DFT results

Formula	Space group	System	Method	Remark	Surface formation energy [J/m2]
MnFeNi2B4	Pmm2	(1 1 2) face	r2SCAN	-	2.3
K2NaAgAl4S8	P2_1/c	(0 1 1) face	r2SCAN+rVV10	may be polar	0.7
DyGaAl	P63/mmc	(10-12) surface	r2SCAN	-	1.2
ScTi2B4C	R-3m	(0001) surface	r2SCAN	-	3.6